First-principles data

At the PBEsol level, Sc3Ru2Cu [P4/mmm] shows a phonon-limited resistivity at 300 K of 9.7 μΩ cm.
At the r2SCAN level, Ru7Rh [P-6m2] shows a phonon-limited resistivity at 300 K of 8.5 μΩ cm.